DFT results

Formula & Space group & System & Theory & Result \\
\hline
Ca$_{3}$LaP$_{2}$N & Immm & electrons as charge carriers & HSE06 with spin–orbit coupling & thermoelectric power (TEP) at 600 K with doping of 1e+18 per cubic centimetre -484 uV/K; thermoelectric power (TEP) at 600 K with doping of 1e+19 per cubic centimetre -289 uV/K; thermoelectric power (TEP) at 600 K with doping of 1e+20 per cubic centimetre -117 uV/K \\
CdSeO$_{4}$·H$_{2}$O & P2$_{1}$/c & hole carriers & r²SCAN with spin–orbit coupling & thermoelectric power (TEP) at 600 K with doping of 1e+18 per cubic centimetre 726 uV/K; thermoelectric power (TEP) at 600 K with doping of 1e+19 per cubic centimetre 528 uV/K; thermoelectric power (TEP) at 600 K with doping of 1e+20 per cubic centimetre 331 uV/K; thermoelectric power (TEP) at 600 K with doping of 1e+21 per cubic centimetre 144 uV/K \\